At the transition-state theory on r2SCAN+rVV10 (no better than guessing on published processes) level, the initial uptake of bis(ethylcyclopentadienyl)ruthenium after the inhibitor aniline (100 Pa; a layer with a one-molecule gap in each cell wherever it stays) on bare Ru(0001) versus amorphous Si3N4 with 4.3 NH2 and 4.3 NH per nm² (precursor at 10 Pa) (remark: this method missed its lab check on sticking probabilities; first steps on ideal surfaces, not a film's selectivity; one patch of a glass that a learned potential made; the slab has a lower form; this approach missed its lab check on selectivity; uptake on Ru(0001) may be too high; uptake on Si3N4 is rough) shows a log10 of the uptake rate on Ru(0001) over that on Si3N4 (150 °C) of 24.2, a log10 of the uptake rate on Ru(0001) over that on Si3N4 (250 °C) of 20.6 and a log10 of the uptake rate on Ru(0001) over that on Si3N4 (350 °C) of 18.1.